DFT results

Compound	Space group	Case	Method	Calculated smallest direct gap [eV]
SrCoO6Br	No. 149	uniaxial strain ∥ [0001]: +1%, transverse dimensions constant	DFT-r2SCAN	1.484
KNa2SbO4	No. 121	-	DFT-HSE06	4.494